DFT results

Calculations on W_Ga in IGZO (P2/m) (Ga and Zn ordered in rows, charge +3, atom: O with 1 W at 1.79 Å and 2 Zn at 2.11 Å, 1.8 Å from the defect) with r²SCAN ΔSCF (remark: such values missed their lab check) yield an oxygen 1s core-electron binding energy minus its value at the same site in the defect-free lattice of 2.46 eV, a ΔEB(O 1s) relative to the perfect-crystal O site average of 2.53 eV, an O 1s initial-state CLS vs. the equivalent site in defect-free bulk of 2.77 eV and a final-state contribution to the O 1s core-level shift relative to the same site in the perfect crystal of -0.31 eV.